Simulation summary

[PW91] B3 ZnO, neutral interstitial Zn, 32-atom cell, O-rich (remark: doubtful: it includes the strain energy of another functional's geometry): formation energy E_f = 6.15 eV
[revPBE+D3(BJ)] Al1 Li1 S2 [P3m1], neutral interstitial Li, 36-atom cell, from the pure elements (remark: doubtful: it includes the strain energy of another functional's geometry): formation energy E_f = -0.33 eV
[r2SCAN+rVV10] CoAl2O4 [Fd-3m], neutral Co vacancy, 28-atom cell, from the pure elements (remark: doubtful: it includes the strain energy of another functional's geometry): formation energy E_f = 4.28 eV
[DFT (r2SCAN)] S4 Se2 W3 [Cm], neutral W-on-Se antisite (site 2 of 2), 27-atom cell, from the pure elements (remark: doubtful: it includes the strain energy of another functional's geometry): formation energy E_f = 5.72 eV
[DFT (PBE)] ordered In₀.₅Al₀.₅N [P3m1], neutral In vacancy defect (site 1 of 3), 36-atom cell, from the pure elements: formation energy E_f = 5.81 eV
[DFT (PBEsol)] α-ZnAl₂S₄, neutral interstitial O, 28-atom cell, from the pure elements: formation energy E_f = -0.70 eV
[SevenNet-l3i5+D3(BJ) (machine-learned potential)] Sc2GaAlO6 [R3], neutral Sc vacancy (site 1 of 2), 40-atom cell, from the pure elements: formation energy E_f = 11.85 eV
[MACE-MPA-0 (machine-learned potential)] Al1 Ga1 O3 [R32], neutral Al vacancy defect, 40-atom cell, from the pure elements: formation energy E_f = 11.83 eV
[PET-OMat-S (machine-learned potential)] CaAgAs [P31m], neutral As vacancy (next to 6 Ag and 3 Ca), 27-atom cell, from the pure elements: formation energy E_f = 1.97 eV
[DFT (PBEsol)] Fe2 O3 [R-3c], neutral Fe vacancy defect, 40-atom cell, O-rich: formation energy E_f = -1.85 eV
[DFT (r2SCAN)] C1 N2 Ti3 [P-3m1], neutral N vacancy defect, 24-atom cell, from the pure elements: formation energy E_f = 3.05 eV
[PET-OMat-S (machine-learned potential)] SnBiSbTe4 [R3m], neutral Te vacancy (next to 3 Bi and 3 Sn), 28-atom cell, from the pure elements (remark: doubtful: it includes the strain energy of another functional's geometry): formation energy E_f = 1.70 eV
[PET-OMat-S (machine-learned potential)] Ge5Si7 [P3m1], neutral Si vacancy (site 4 of 7), 48-atom cell, Si-rich: formation energy E_f = 3.20 eV
[DFT (PBEsol)] perovskite-type RbNbO3 [Amm2], neutral Rb vacancy, 30-atom cell, from the pure elements: formation energy E_f = 4.42 eV
[r2SCAN+D4] trigonal BaSi₂, neutral Si vacancy defect, 54-atom cell, Si-rich (remark: doubtful: it includes the strain energy of another functional's geometry): formation energy E_f = 1.05 eV
[DFT (PBE)] Ag3 Br2 Cl2 Na1 [P4mm], neutral Cl vacancy defect (next to 2 Ag and 4 Na), 32-atom cell, from the pure elements: formation energy E_f = 3.35 eV
[DFT (PBE)] GeSi3O8 [P2/m], neutral Si-on-Ge antisite, 48-atom cell, from the pure elements: formation energy E_f = -3.17 eV
[DFT (LDA)] As1 Cd2 O7 V1 [Cm], neutral interstitial H, 33-atom cell, from the pure elements: formation energy E_f = 0.12 eV
[DFT (PBEsol)] S1 Se1 W1, neutral Se-on-S antisite in a sheet, 36-atom cell, from the pure elements (remark: doubtful: it includes the strain energy of another functional's geometry): formation energy E_f = 0.59 eV
[SevenNet-l3i5+D3(BJ) (machine-learned potential)] In3PAs2 [P3m1], neutral In vacancy (next to 1 As and 3 P), 24-atom cell, from the pure elements: formation energy E_f = 2.49 eV
[DFT (r2SCAN)] BaRu2P2 [I4/mmm], neutral P vacancy, 25-atom cell, from the pure elements (remark: doubtful: it includes the strain energy of another functional's geometry): formation energy E_f = 4.92 eV
[TPSS] ordered Mg₀.₅Zn₀.₅F₂ [Cmmm], neutral Mg vacancy defect, under -2% of biaxial strain in the (001) plane ({001} on the underlying tetragonal axes), 24-atom cell, from the pure elements (remark: doubtful: it includes the strain energy of another functional's geometry): formation energy E_f = 11.96 eV
[PET-OMat-S (machine-learned potential)] K4ZnP2 [R-3m], neutral K vacancy (10-fold site), under +1% of biaxial strain in the (0001) plane, 28-atom cell, from the pure elements: formation energy E_f = 1.19 eV
[DFT (PBE)] GeSi3 [R3m], neutral Si vacancy (next to 3 Ge and 1 Si), 28-atom cell, Si-rich: formation energy E_f = 2.83 eV
[PET-OMat-S (machine-learned potential)] Ag3 Li1 [P6₃/mmc], neutral Ag vacancy defect, 24-atom cell, Ag-rich: formation energy E_f = 0.78 eV
[PET-OMat-S (machine-learned potential)] ordered W₀.₇₅Mo₀.₂₅S₂ [Pmm2], neutral S vacancy defect (site 1 of 4), 24-atom cell, from the pure elements (remark: doubtful: it includes the strain energy of another functional's geometry): formation energy E_f = 2.88 eV
[MACE-MPA-0 (machine-learned potential)] RuAl2B6 [R-3m], neutral B vacancy, 36-atom cell, from the pure elements: formation energy E_f = -0.50 eV
[PET-OMat-S (machine-learned potential)] C1 Ge3 Ru4 [R3], neutral Ru vacancy defect (site 2 of 2), 32-atom cell, from the pure elements: formation energy E_f = 1.18 eV
[PET-OMat-S (machine-learned potential)] Ge1 Pb1 Si14 [P-42m], neutral Si vacancy defect (site 3 of 5), 32-atom cell, from the pure elements: formation energy E_f = 2.72 eV
[DFT (PBEsol)] AlB2-type ZrB₂ [P6/mmm], neutral interstitial N, 24-atom cell, B-rich: formation energy E_f = 3.39 eV
[r2SCAN+D3(BJ)] cinnabar-type HgO, neutral Hg vacancy defect, 24-atom cell, O-rich: formation energy E_f = 2.54 eV
[vdW-DF-C09] Au1 Ca2 N1 [P2₁/m], neutral Ca vacancy defect (15-fold site), 32-atom cell, from the pure elements (remark: doubtful: it includes the strain energy of another functional's geometry): formation energy E_f = 5.06 eV